Computed values

According to LDA, TiMoIrAg [Pmm2, orthorhombic] has a heat of formation of -0.11 eV atom⁻¹.
According to PET-OMat-S (machine-learned potential), rock-salt ScSe [Fm-3m, cubic] has a bulk modulus B0 of 81 GPa.
According to LDA, TiZr2Ta5Si4 [Cmm2] has a DOS near EF (about ±0.4 eV) of 0.609 states/eV per atom.
According to rev-vdW-DF2, GeSiCSn [P3m1, trigonal] has a theoretical Eg of 0.00 eV.
At the LDA level, PbZnSSe [P-6m2] (remark: doubtful: it includes the strain energy of another functional's geometry) shows a heat of formation of -0.35 eV atom⁻¹.
At the PBE+D3(BJ) level, InS [C2/m, monoclinic] shows a CBM effective mass of 0.27 m0. Experiment gives InS (orthorhombic, Pnnm) an electron mass of 0.4 m_e.
At the LDA level, SnMo₃SeTe₇ [P3m1, trigonal] (remark: doubtful: it includes the strain energy of another functional's geometry) shows a heat of formation of -0.19 eV atom⁻¹.
According to LDA, In3Al2P4Sb [P1] (on the lattice of In3Al2As4Sb) has a theoretical lowest direct bandgap of 0.279 eV.
According to LDA, LiAg₂Ge [Fm-3m, cubic] has a DOS near EF (about ±0.2 eV) of 0.231 states/eV per atom and a ⟨vF⟩ of 10.91 10⁵ m/s.
According to r²SCAN, Ag₂BaSnS₄ [C2/m, monoclinic] (at the lattice parameters of Ag₂PbSnS₄) has a mean distance to the closest neighbouring atom of 2.670 Å and a mean distance d_avg of the 6 nearest atoms from the Ba site of 2.987 Å.
At the PBE level, Ti2TaMoSi4 [Pmm2] (+0.75% biaxial strain in the (001) plane) shows a theoretical Eg of 0.00 eV.
At the PBEsol level, CsBr2Cl [P4/mmm] shows a heat of formation of -1.14 eV atom⁻¹.